Simulation summary

| compound | symmetry | system | method | result |
|---|---|---|---|---|
| dimorphite (As4S3) | - | - | r2SCAN+rVV10 | rigidity modulus 7 GPa; modulus of elasticity in tension 17 GPa |
| BaAs2O6 | P-31m, No. 162 | - | PBEsol, with HSE06's band energies | n-type weighted mobility μ_n(m_d*/m_0)^(3/2) 17 cm² V⁻¹ s⁻¹; electron mobility along the c axis 38 cm² V⁻¹ s⁻¹ |
| ScMgIn | P6_3/mmc, No. 194 | - | DFT (r2SCAN) | formation enthalpy -0.4 eV per atom |
| SrMg5Al2 | Immm, No. 71 | - | DFT (r2SCAN) | rms Fermi velocity 7.24 10⁵ m/s; plasma frequency ω_p along a 4.49 eV; plasma frequency along the b axis 4.57 eV; intraband plasma frequency for c-axis polarisation 4.49 eV |
| NbPd2Te3 | P2_1/m, No. 11 | - | DFT (r2SCAN) | plasma energy ħω_p (r2SCAN) 2.20 eV; 300 K resistivity of 8-nm-wide square nanowires calculated with the r²SCAN functional 75.6 uOhm cm; phonon-limited resistivity at 77 K from the Ziman formula (r2SCAN) 27.68 uOhm cm; electron mean free time in the Drude model at room temperature 7.64 fs; phonon-limited temperature coefficient of resistivity α (r2SCAN, 300 K) 0.345 % per K; resistivity ratio of the least conductive to the most conductive direction at the r2SCAN level 12.00 |
| Gd3YO6 | R-3, No. 148 | - | HSE06, on the structure from r2SCAN | optical permittivity ε_opt 3.68 |
| Hf3SnO8 | P1 | - | PBE0 | calculated smallest direct band-gap energy E_g,dir 6.19 eV; crystal density 9.29 g cm⁻³; energy relative to competing phases 35 meV atom⁻¹ |
| In3VO6 | Ia-3, No. 206 | - | DFT (r2SCAN) | magnetic moment per atom 0.0 μB/atom |
| Pd3C | R-3c, No. 167 | - | DFT (r2SCAN) | rigidity modulus 53 GPa; modulus of elasticity in tension 143 GPa |
| Na2Er2B2SeO10 | P2_1/c, No. 14 | (100)-oriented surface | DFT (r2SCAN) | surface energy γ 1.0 J m-2 |
| Hf2ZrC3 | P-3m1, No. 164 | - | isotropic Eliashberg theory in r2SCAN | T_c (isotropic Migdal–Eliashberg) 0.0 K |
| Tm3Sb | P4_2/n, No. 86 | - | DFT (PBEsol) | crystal density 9.62 g cm⁻³; energy relative to competing phases 32 meV atom⁻¹; density of states at the Fermi energy 1.19 per eV per atom |